DFT results

r2SCAN+U gives MnTaF6 (P-1) an E_f of -3.15 eV/atom. r²SCAN predicts that KAgSe2 (Pmmm) has an E_f of -0.59 eV/atom.